DFT results

W(110) slab, initially bare, with Cl surface coverage of 1.2 atoms per square nanometre, removal of one surface atom as W(g), lateral cell area of 0.85 nm² by r2SCAN+rVV10 (remark: not checked against measurements; an upper bound) => E_rem, lowest value among the sites found, any ligands sourced from the surface 9.93 eV
gas-phase reaction Ge(OtBu)4 → Ge(OH)(OtBu)3 + Me2C=CH2 by PBE0-D3(BJ) (remark: not checked against measurements) => ΔH_298K for the reaction 69.2 kJ mol⁻¹, ΔrS(298 K, 1 bar) 212 J/(mol K)
bare (110)-oriented molybdenum surface, N atom (in NH; bonded to H, and to 3 Mo of the surface) of the adsorbed product of the step NH2* → NH* + H* (earlier: NH2 is adsorbed alone), surface coverage 0.89 nm⁻² by RPBE ΔSCF on r2SCAN+rVV10 geometries (remark: not checked against measurements; the product may have lower forms) => XPS chemical shift of N 1s vs. N bonded to 3 H in NH3(g) (adsorbate-free surface work function added) -3.75 eV
(0001)-oriented β-Si3N4 with 6.0 NH2 and 6.0 NH surface species per nm², band of the antisymmetric C-H stretch of CH3 bonded to Si (2 modes per cell) at the reacting site after the step N-H* + SiMe2(NMe2)2 → N-SiMe(NMe2)2* + CH4, lateral cell size 1.5 nm² by rev-vdW-DF2 (remark: the product may have lower forms) => average length of the stretching bonds 1.103 Å
amorphous InGaZnO4 of low density (5.53 g/cm³), Ga atom (neighbours O at 1.86, 1.87, 1.90, 1.95 and 2.17 Å; nearest metal In at 3.04 Å; 2.59 Å from the defect) at interstitial H (charge +1; as a hydroxyl; nearest metals Ga at 2.4 Å, Ga at 2.6 Å, Zn at 2.6 Å, Zn at 2.9 Å and Ga at 3.0 Å) by r2SCAN (remark: not checked against measurements; a learned potential made the glass; without the cell's charged background, about 0.2 eV higher per unit of positive charge; with the core hole its sign may differ) => initial-state contribution to the Ga 1s binding energy shift from the average over Ga atoms in the defect-free film 0.22 eV, initial-state chemical shift of the Ga 1s XPS binding energy from the same atom's defect-free value 0.57 eV
bare Si(100) p(2×2) surface with tilted dimers, surface Si atom (bonded to 3 Si, and to C of the adsorbate; 0.5 Å below the adsorbate-free surface's top heavy atom) beside intact adsorbed Mo(CO)6, surface coverage 0.85 nm⁻² by r2SCAN+rVV10 (remark: at best metastable, as a reacted form is lower) => smallest bonded Si–Si distance 2.33 Å, longest Si–Si bond length 2.34 Å, Si–C(ads) bond length 1.96 Å
the aqueous oxidation of the Si-Si bond of SiF-Si across the dimer of a nine-atom cage cut from Si(100) and capped with H (a cluster model of silicon) by HO2⁻, 3 further explicit waters, etchant at 1 mol/L, multistep oxidation by ωB97M-V/C-PCM//B3LYP-D4 (remark: this method missed its lab check) => Gibbs free energy barrier at 25 °C (largest rise from the reactants or any preceding minimum, including off-path minima) 61.3 kJ mol⁻¹, base-10 logarithm of the per-bond Eyring rate in s⁻¹ at 25 °C and an etchant concentration of 1 mol L⁻¹ 2.0
layered hexagonal (held flat) AlN with Ca on 25% of the cation sites and Ta on 12.5% of the cation sites, stress-free, one quasi-random Al30Ca12Ta6N48 cell by r2SCAN (remark: the same calculation in HSE06 missed its lab check) => calculated band gap E_g (counting any defect levels) 1.31 eV
Ge-doped monoclinic Hf0.5Zr0.5O2 (P21/c) with 6.25% of cation sites substituted, epitaxially strained to the (001) plane of the polar phase at -1% biaxial strain, in its own lowest-energy orientation, single Hf15Zr15Ge2O64 SQS by r2SCAN+rVV10 => crystallographic density 7.953 g/cm3, effective infrared-active mode frequency 350 1/cm
tantalum trialuminide (space group I4/mmm), native tantalum interstitial (Ta_i), Strukturbericht D0_22 by r2SCAN (remark: not checked against measurements; its lowest form is Ta on Al's site plus Al interstitial) => effective defect formation energy in the stoichiometric compound at 300 °C 5.46 eV, E_b (positive if bound) for Ta on Al's site and Al interstitial 0.07 eV
Ta(NH2)Br(ads) → Ta(NH)Br(ads) + H(ads) on ε-TaN(10-11) (N termination) by optB88-vdW//rev-vdW-DF2 (remark: the same calculation in rev-vdW-DF2 missed its lab check) => reaction barrier measured from the adsorbed reactant 0.91 eV
the gas-phase reaction MoOCl4 + SiH(OSiH3)3 → MoH(OSi(OSiH3)3)Cl4, second reactant: a molecular model of a hydride; surface modeled: silica by ωB97X-V (remark: a species has a lower, rearranged form) => Si···H distance for the cleaved bond in the product 4.46 Å, Mayer bond order between the formerly bonded Si and H atoms in the product 0.00, d(Mo–H) of the new bond in the product 1.63 Å, Mayer bond order (MBO) of the newly formed Mo–H bond in the product 0.87, d(Si–O) of the new bond in the product 1.68 Å, Mayer bond order (MBO) of the newly formed Si–O bond in the product 0.92
hydroxylated MgO(111) surface with 13.1 bridging OH groups per nm², F atom (bonded to 3 Mg of the surface; accepting an H bond from O) of reacted HF (split into F (on Mg) and H2O (with OH from the slab, with no bond to the surface)), surface coverage 1.09 nm⁻² by r2SCAN on r2SCAN+rVV10 geometries (remark: other products may be lower) => ground-state partial charge on F from Bader analysis -0.88 e, QTAIM charge of F in the presence of the core hole, including the hole's charge -0.06 e, Bader electron gain ΔN of the adsorbate in response to core ionization (overestimates the transferred charge) 0.18
hydrogen-passivated Si0.5Ge0.5(100)-2×1 surface with a single H bonded to every dimer atom, etch step (*GeH)(*Si)2SiF + HF(g) → (*Si)2SiF2 + *GeH2 (HF breaking the Si-Ge dimer bond), Si site with initial bond lengths Si–F 1.62 Å, Si–Si 2.35 and 2.36 Å, Si–Ge 2.46 Å, cleavage of the 2.46 Å bond, 1.22 nm² surface cell by r2SCAN+rVV10 (remark: one random arrangement of the alloy) => zero-point vibrational energy (ZPVE) correction to the barrier height from the adsorbed state -0.08 eV, ZPE(TS) − ZPE(separated reactants) -0.01 eV, change in zero-point energy upon adsorption, before reaction 0.07 eV, ΔZPE_rxn (separated reactants → product) 0.03 eV
reaction Rh(Me-amd)* → Rh(CH3NC(CH3)NCH2)* + H* on Al/Rh-terminated RhAl(110), Me-amd: N,N'-dimethylacetamidinate by r2SCAN+rVV10//rev-vdW-DF2 (remark: this method puts whole depositions too far uphill) => reaction energy at infinite separation of the adsorbed species -0.27 eV
Ca–Zr pair (neutral atoms, isolated), pair energy minus the sum of the isolated-atom energies, lowest state found by scalar-relativistic PBE0 (remark: not checked against measurements) => interatomic potential at 0.6 Å 828.9 eV, interatomic potential at 0.7 Å 509.5 eV, interatomic potential at 0.8 Å 319.8 eV, interatomic potential at 0.9 Å 200.9 eV, interatomic potential at 1 Å 130.5 eV, interatomic potential at 1.1 Å 86.13 eV
amorphous indium-gallium oxide (1:2 In:Ga), Ga atom (bonded to 5 O; 3.81 Å from the defect) at an O vacancy (charge +2; the missing O was bonded to 4 Ga; nearest metals Ga at 2.1 Å, Ga at 2.1 Å, Ga at 2.1 Å, Ga at 2.2 Å and Ga at 3.3 Å) by LAK on r2SCAN geometries (remark: such values missed their lab check; a learned potential made the glass) => ⁷¹Ga quadrupole coupling C_Q (eQV_zz/h) 11.0 MHz
rutile-type TiO2 with 2 substitutional Ga on the Ti sublattice and 1 vacancy on the O sublattice per 16-formula-unit cell, lowest-energy ordering found, stress-free Cm structure, ideal rutile setting with a ≤ b, clamped single-domain response at 0 K by r2SCAN+rVV10 with PBEsol's Born charges and ε∞ (remark: this method missed its lab check; a very soft mode makes the permittivity uncertain along one axis; functionals disagree on how polar it is; the cell is polar, so this may be a frozen ferroelectric's response; undoped rutile TiO2 comes out much too soft) => avg. static dielectric constant κ 262, ε_a(0) 145, b-axis static k value 145, c-axis static dielectric constant 496
P63mc 4H-SiC with 6.25% B occupancy of the Si sublattice (3.0×10²¹ cm⁻³), ordered neutral h-site dopants, 4 C neighbors, undoped-host lattice (r2SCAN), site sym. 3m, w/o SOC by HSE06 on r2SCAN geometries (remark: this method missed its lab check; another form is close in energy, and other methods may prefer it) => optical effective mass of the undoped host at the same hole concentration in the rigid-band approximation 1.09 m0, unscreened free-carrier plasma energy from rigid emptying of the undoped host's valence bands to the same hole concentration 1.96 eV
fourth transition state in the aqueous cleavage of the Si-N bond of Si(NH2)3-NHSiH3 (a cluster model of silicon nitride) by water (helped by H2PO4⁻), 3 further explicit waters, etchant at 1 mol/L, associative path; at this point: Si-N breaks by ωB97M-V/SMD//B3LYP-D4 => Si-N Wiberg bond order (bond to the leaving group) 0.08, IAO atomic charge at the Si centre 1.80 e, charge of the departing N atom in the intrinsic atomic orbital basis -1.01 e
Si2H6 adsorbed on Cu(111) by optB88-vdW//rev-vdW-DF2 (remark: the same calculation in rev-vdW-DF2 missed its lab check on binding energies; an adsorbate has partly split) => ΔG of adsorption at 200 °C and a pressure of 10 Pa, harmonic adsorbate model 0.39 eV, ΔG of adsorption at 300 °C and a pressure of 10 Pa, harmonic adsorbate model 0.65 eV, ΔG of adsorption at 400 °C and a pressure of 10 Pa, harmonic adsorbate model 0.90 eV
gas-phase dissociative electron attachment e⁻ + SiMe(CF3) → SiMe⁻ + CF3 by r2SCAN-D4//ωB97X-D3(BJ) (remark: not checked against measurements) => 0 K thermochemical threshold energy 1.88 eV
reaction Co(iPr-amd)* → Co(CH3CH(CH3)NC(CH2)NCH(CH3)CH3)* + H* on Si-terminated CoSi2(111), iPr-amd: N,N'-diisopropylacetamidinate by RPBE//rev-vdW-DF2 (remark: this method puts whole depositions too far uphill) => reaction energy at infinite separation of the adsorbed species 1.31 eV
anatase titanium(IV) oxide, iron at the titanium position (FeTi), charge +2, spin 2, about Cs symmetry, nucleus: Ti with 6 O at 1.89 to 2.03 Å, 3.02 Å from the atom with the most spin by HSE06 (remark: hardly checked against measurements for such a metal; a lower, rearranged state exists) => ⁴⁷Ti hyperfine matrix eigenvalue with the smallest absolute value -1.07 MHz, intermediate-magnitude principal value of the ⁴⁷Ti hyperfine tensor -1.25 MHz, ⁴⁷Ti hyperfine matrix eigenvalue with the largest absolute value -1.84 MHz, core correction A_1c to the isotropic ⁴⁷Ti HFCC 0.02 MHz
TaNiP (space group Pnma), structure optimized with r2SCAN, axes chosen so that c > a > b by r2SCAN + Boltzmann transport with a constant mean free path (remark: this method missed its lab check; the bands' parts of the mean Hall coefficient nearly cancel, so unequal scattering could change even its sign) => Hall carrier concentration n_H at 295 K (from the magnitude of the mean R_H) 0.492 ×10²² cm⁻³, Hall mobility at 295 K normalized to a 1 nm mean free path 2.99 cm² V⁻¹ s⁻¹
gas-phase reaction [Sb(OEt)3]2 → 2 Sb(OEt)3 by PBE0-D3(BJ) (remark: not checked against measurements) => enthalpy change of dissociation at 298 K 62.2 kJ mol⁻¹, ΔrS(298 K, 1 bar) 240 J/(mol K)
fcc Ir (space group Fm-3m), vacancy of Ir, in the lowest form on its migration path by RPBE (remark: the same calculation in PBEsol missed its lab check) => principal value of the isotropic elastic dipole tensor, P (positive = expansive) -11.3 eV
MoOBr2 adsorbed on Si-terminated Mo5Si3(110) by optB88-vdW//rev-vdW-DF2 (remark: the same calculation in rev-vdW-DF2 missed its lab check on binding energies) => ΔG of adsorption at 200 °C and a pressure of 10 Pa, harmonic adsorbate model -2.61 eV, ΔG of adsorption at 300 °C and a pressure of 10 Pa, harmonic adsorbate model -2.29 eV, ΔG of adsorption at 400 °C and a pressure of 10 Pa, harmonic adsorbate model -1.97 eV
aluminium (space group Fm-3m), relaxed [100] tensile loading at a fixed hydrostatic pressure of −2 GPa, stress and strain measured from equilibrium at that pressure by RPBE => true stress at 15% elongation 6.80 GPa, true stress at 17.5% elongation 7.51 GPa
tetragonal (P42/nmc) Hf0.5Zr0.5O2 with Al on 3.12% of the cation sites and Ta on 3.12% of the cation sites, stress-free, one quasi-random Hf15Zr15AlTaO64 cell by LDA (remark: the same calculation in r2SCAN+rVV10 missed its lab check) => total energy difference with respect to the polar Pca2_1 polymorph 26.4 meV per formula unit
amorphous indium gallium zinc oxide with an atomic ratio of In:Ga:Zn = 10:1:1, In atom (bonded to 5 O at 2.06 to 2.36 Å), defect-free quenched configuration #3 by LAK on r2SCAN geometries (remark: such values missed their lab check, which had only other elements; a learned potential made the glass; the sign means little, as η is near 1) => ¹¹⁵In C_Q 230 MHz
Ti2N (space group P42/mnm), W on Ti's site by r2SCAN => W site moment, m(W) 0.0 Bohr magnetons, V_rel -0.7 Å3, shortest W-N interatomic distance 2.06 Å